Crystal	Case	Theory	Remark	Energy of the transition state less that on the clean surface, both relative to the gas [eV]
reaction MoCp2Cl2* → Mo(cyclo[CCHCHCHCH])CpCl2* + H* on Mo(110) precovered with 6.8 Cl per nm²	1.75 nm² surface supercell	rev-vdW-DF2	this method missed its lab check on clean surfaces' barriers; it binds differently on the clean surface	1.68